Task: estimate the hybrid DFT (HSE06) result for Ca$_{Al}$-Cu$_{i}$ in sapphire (alumina) (charge +1, spin 1/2, about C1 symmetry, nucleus: O with 1 Cu at 1.86 Å, 3 Al at 1.87 to 2.08 Å and 1 Ca at 2.31 Å, 1.86 Å from the atom with the most spin).
Answer: isotropic hyperfine parameter a for ¹⁷O -37.6 MHz, anisotropic part b of the ¹⁷O hyperfine interaction (A∥ = a$_{iso}$ + 2b) -19.6 MHz, quadrupolar coupling constant χ of oxygen-17 -2.85 MHz, quadrupolar asymmetry parameter η$_{Q}$ 0.52, N↑ − N↓ in the atom's Voronoi cell 0.105 electrons and s-projected spin magnetization within the atom's PAW sphere 0.005 electrons

Q: What does hybrid DFT (HSE06) give for Mg on Zr's site next to Sc on Zr's site in monoclinic ZrO2 [P21/c] (in its lowest form at each charge) (remark: the pair may not be bound; not checked against measurements)?
A: The minimum principal component of the elastic dipole tensor, charge state -3, Fermi level at the valence band maximum (positive for expansion) is -4.9 eV, the intermediate principal value of the elastic dipole tensor (positive = expansive) for charge state -3, Fermi level at the VBM is -2.0 eV and the highest principal component of the elastic dipole tensor, P$_{max}$ (charge state -3, Fermi level at the valence band maximum, positive for expansion of the host) is 10.0 eV.

Q: What does ωB97M-V//r2SCAN+rVV10 give for the reaction O-Sb(OEt)2* + H → O-Sb(OEt)(OCHMe)* + H2 (hydrogen abstraction by a radical; following O-H* + Sb(OEt)3 → O-Sb(OEt)2* + EtOH; the grafted Sb is bonded to one O of the surface) on α-cristobalite SiO$_{2}$(101) with single silanols (one OH per surface Si) at 4.9 per nm² (1.63 nm² supercell) (remark: not checked against measurements)?
A: The reactant adsorption energy (negative if bound) is 0.14 eV, the energy change on going from the separated reactants to the separated products is -0.29 eV, the reaction energy from separated reactants to adsorbed products, before desorption is -0.35 eV and the E$_{des}$ of the gaseous product is 0.06 eV.

Q: What does rev-vdW-DF2 give for the reaction H2* → 2 H* on Ir(111) precovered with 7.8 NH per nm² (1.03 nm² cell) (remark: the layer has a lower arrangement that the search missed; the barrier may be too high, as the path starts above the reactants' lowest state; counts from the reactant's rearranged layer; the top may be too high, as its layer is in a higher form than the reactant's; the saddle is mainly another motion than the bond's breaking)?
A: The transition-state H–H bond length for the bond being broken is 0.78 Å, the magnitude of the imaginary frequency at the transition state in the rigid-slab approximation is 363 1/cm, the total net Bader charge of the adsorbed species in the TS geometry is -0.01 e and the ZPE(TS) − ZPE(reactant state) is -0.03 eV.

Task: estimate the HSE06 on r2SCAN geometries result for an O atom (bonded to 3 Ga; 3.23 Å from the defect) at an O vacancy (charge +2; the missing O was bonded to 1 In and 2 Ga; nearest metals Ga at 1.9 Å, In at 2.2 Å, Ga at 2.3 Å, Ga at 3.2 Å and Ga at 3.3 Å) in amorphous ternary oxide containing indium and gallium in a mole ratio of 1 to 5 (remark: such values missed their lab check; a learned potential made the glass).
Answer: ¹⁷O quadrupole coupling constant (C_Q) 4.80 MHz

Task: estimate the ωB97X-D3(BJ) result for the reactant complex of the gas-phase abstraction RuCl2(CO)3 + SiCl3 → RuCl(CO)3 + SiCl4 (doublet).
Answer: entropy relative to the separated reactants at 298 K and 1 bar -179.0 J/(mol K), internuclear distance R(Ru–Si) of the additional bond between the two reactant fragments 2.39 Å, Mayer bond order for the additional inter-reactant Ru-Si bond 0.88, q$_{Hirshfeld}$ (first reactant fragment) 0.12 e and total spin population on the atoms of the first reactant 0.92

Q: What does hybrid DFT (HSE06) give for Si$_{Hf}$-V$_{O}$ in hafnon (hafnium silicate) (ground-state configuration in each charge state) (remark: the supercell may bias an open shell's anisotropy; not checked against measurements)?
A: The minimum principal component of the elastic dipole tensor, charge state -1, Fermi level at the valence band maximum (positive for expansion) is -4.2 eV, the intermediate principal value of the elastic dipole tensor (positive = expansive) for charge state -1, Fermi level at the VBM is 1.0 eV and the highest principal component of the elastic dipole tensor, P$_{max}$ (charge state -1, Fermi level at the valence band maximum, positive for expansion of the host) is 2.1 eV.

Q: What does r2SCAN+rVV10 give for polar orthorhombic (Pca21) Hf$_{0.5}$Zr$_{0.5}$O$_{2}$ with Tm on 12.5% of the cation sites and compensating vacancies on 3.12% of the O sites (cell relaxed to zero stress, single Hf$_{14}$Zr$_{14}$Tm$_{4}$O$_{62}$ SQS, lowest-energy polarization inversion path found with no imposed uniformity, 32 f.u.) (remark: not checked against measurements)?
A: The polarization switching barrier is 38.5 meV per formula unit.

Q: What does PBEsol on rescaled r2SCAN geometries give for an extra H atom in amorphous Ru37Ta37N26 (in one cell, at the most stable site, with nearby atoms Ru 1.68, Ta 2.01, Ta 2.10 Å away, without zero-point energy) (remark: not checked against measurements; a learned potential made the glass)?
A: The E$_{sol}$ (most stable site, per atom, vs. H$_{2}$ gas) is -0.50 eV.

Q: What does rev-vdW-DF2 give for the reaction Ti(CH3)Cp2* → TiCp2* + CH3* on Si/Ti-terminated Ti5Si3(0001) (remark: this method missed its lab check; the program warned about an electronic state; an adsorbate's ring lies on the surface, and has nearly left its metal)?
A: The activation energy (E$_{a}$) relative to the adsorbed reactant state is 0.62 eV.

Task: estimate the hybrid DFT (HSE06) result for interstitial oxygen near the interface between amorphous La$_{2}$O$_{3}$ and the underlying amorphous SiO$_{2}$ (host a-La$_{2}$O$_{3}$, depth from interface 1: 1.8 Å, bonded neighbors: 4 La at q = +2, 4 La at q = -2) (remark: one site in one model; the defect moves or rebonds away from this site; its depth differs with its charge).
Answer: net spin magnetic moment in charge state +2 0.00 μB, d$_{min}$ of the O atom (bond to La, q = +2) 2.249 Å and IAO charge on the oxygen atom (q = +2) -0.75 e

Q: What does DFT (r2SCAN) give for C$_{O}$ in wurtzite zinc oxide [P6$_{3}$mc] (spin-polarized, total moment 1 μB at charge state +3 and 0 μB at charge state +2, not the lowest-energy structure but a metastable one at charge state +3) (remark: one charge is never the lowest (negative U); from an extrapolated curve; such barriers missed their lab check, and real ones can be far lower)?
A: The classical e⁻ capture barrier (CCD curve crossing, q$_{initial}$ = +3) is 0.04 eV.

Task: estimate the ωB97M-V//ωB97X-D3(BJ) result for the gas-phase reaction Hf(CH3O)3Cp + Si(OH)3(Si(OH)3) → Hf(Si(OH)3)(CH3O)2Cp + Si(OH)3(OCH3) (second reactant: a molecular model of an oxygen vacancy, which is an Si-Si bond; surface modeled: silica) (remark: another of the model's groups binds in the highest saddle, which may lie too low).
Answer: Eckart tunnelling factor κ at 100 °C for the highest TS 1, Eckart tunnelling factor κ at 200 °C for the highest TS 1, Eckart tunnelling factor κ at 300 °C for the highest TS 1 and Eckart tunnelling factor κ at 400 °C for the highest TS 1

Task: estimate the RPBE//rev-vdW-DF2 result for the I-precovered (5.6 atoms/nm²) Si termination of tetragonal WSi$_{2}$(112) with one H adatom added (supercell area of 1.24 nm²) (remark: the same calculation in rev-vdW-DF2 missed its lab check on clean surfaces; the surface itself rearranges; the layer has a lower arrangement that the search missed; may include a further rebuilding of the surface).
Answer: formation energy relative to H$_{2}$(g) -0.10 eV and weakening of adsorption relative to the clean surface (positive if weaker) 0.42 eV

Task: estimate the ωB97M-V/SMD//B3LYP-D4 result for cleavage of the W–O bond by the oxygen atom of NH$_{2}$OH in a WO$_{2}$(OH)-OWO$_{2}$OH cluster representing WO$_{3}$ in water (extra explicit waters: 3, etchant: 1 M, path: new group binds to the metal first) (remark: this method missed its lab check; the metal has fewer neighbors than in many solids, so may react far more easily than its film; the metal may hold too few waters; ωB97M-V's barriers on metals are below measured ones; forms with a further bridge, which can be much lower, were left out).
Answer: ΔΔG‡_solv (continuum model, 25 °C) 29.0 kJ/mol, ΔZPE‡ at 25 °C -4.3 kJ/mol, thermal contribution to the activation enthalpy (excluding zero-point energy) at 25 °C -2.0 kJ/mol and entropy term (-TΔS) of the free energy barrier at 25 °C 4.0 kJ/mol

Q: What does PBEsol on r2SCAN geometries give for Cd$_{N}$ in Ti$_{2}$AlN [P6$_{3}$/mmc] (remark: not checked against measurements)?
A: The solution energy of Cd relative to bulk Cd and N$_{2}$ is 10.61 eV.

Q: What does ωB97M-V/C-PCM//B3LYP-D4 give for HBr-mediated Ga–N bond scission in the GaN model cluster GaCl$_{2}$(H$_{2}$O)-NH$_{2}$ in water (1 M pre-complexed etchant, +3 explicit H2O, new metal-ligand bond forms first) (remark: this method missed its lab check; the change with temperature is unreliable; the metal has fewer neighbors than in many solids, so may react far more easily than its film; the metal may hold too few waters; ωB97M-V's barriers on metals are below measured ones)?
A: The base-10 logarithm of the per-bond Eyring rate in s⁻¹ at 80 °C and a pre-associated etchant concentration of 1 mol L⁻¹ is 5.9.

Q: What does HSE06-D3(BJ)//r2SCAN+rVV10 give for the etch step (*Ge)2(*GeH)Ge(SH) + HBr(g) → (*Ge)2GeBr(SH) + *GeH2 (HBr breaking the Ge-Ge dimer bond) on Ge(100) 2×1 with each dimer SH-capped on one atom and H-capped on the other, the SH-capped atoms all on the same side of the row (Ge site with initial Ge–S 2.26 Å and Ge–Ge 2.45/2.46/2.50 Å, 1.28 nm² cell) (remark: not checked against measurements)?
A: The reactant adsorption energy before reaction (negative means binding) is -0.40 eV, the E(product) − E(separated reactants) is -0.12 eV and the product energy relative to the isolated reactants, at the most favourable site found is -0.60 eV.

Q: What does CCSD(T)//ωB97X-D3(BJ) give for gaseous ZrCpF2 (name: (cyclopentadienyl)difluorozirconium) (remark: not checked against measurements)?
A: The vertical ionization energy is 6.90 eV, the adiabatic ionisation energy is 6.82 eV, the vertical electron affinity (VEA) is 0.47 eV, the adiabatic electron affinity is 0.56 eV and the vertical detachment energy of the anion is 0.61 eV.

Task: estimate the PBE0-D3(BJ)//ωB97X-D3(BJ) result for gas-phase protolytic ligand exchange between VCl4 and (CH3)2NNH2 forming V(CH3N(CH3)NH)Cl3 and HCl (remark: the same calculation in ωB97M-V missed its lab check on transition metals' reaction enthalpies).
Answer: enthalpy of reaction at 298 K -39.7 kJ/mol

Q: What does DFT (r2SCAN) give for Zr at the Σ13 (431)[-111] symmetric tilt grain boundary in bcc Mo (substituting for Mo 2.3 Å from the boundary plane, one solute atom per 1.01 nm²) (remark: this method missed its lab check)?
A: The segregation energy from substitutional solution in bulk molybdenum (negative when the solute is bound) is 0.05 eV.

Task: estimate the PBEsol on r2SCAN geometries result for V on Al's site in RuAl [Pm-3m] (remark: not checked against measurements).
Answer: solution energy of V relative to bulk V and bulk Al 0.02 eV

Q: What does DFT (r2SCAN) give for polar orthorhombic (Pca21) HfO$_{2}$ with Sr on 6.25% of the cation sites and compensating vacancies on 3.12% of the O sites (ε = 0% (biaxial), (111) film, Hf$_{30}$Sr$_{2}$O$_{62}$ SQS supercell, uniform P reversal, oxygen moving across the cation planes via a Pbcm structure) (remark: the same calculation in r2SCAN+rVV10 missed its lab check; real films switch at far lower fields)?
A: The intrinsic coercive field from the maximum slope of the switching path, forward is 19.8 MV/cm and the intrinsic coercive field from the maximum slope of the switching path, backward is 18.9 MV/cm.

Q: What does DFT (r2SCAN) give for a free-standing (100) slab, 1.13 nm thick, of hafnium nitride [Fm$\bar{3}$m] (number of atomic layers N = 5)?
A: The DOS at E$_{F}$ is 0.297 states/(eV atom).